{"compound": "Re", "space_group": "P63/mmc, hexagonal", "system": "Al diffusion by exchange with a vacancy, occupying the Re lattice site, associated with a missing Re atom", "method": "optB86b-vdW on r²SCAN geometries", "remark": "not checked against measurements", "barrier to long-range 3D migration [eV]": 1.70, "energy of the highest solute–vacancy exchange transition state above the lowest-energy solute–vacancy pair [eV]": 1.07, "E_b(solute–vacancy), with E_b > 0 for attraction [eV]": 0.20}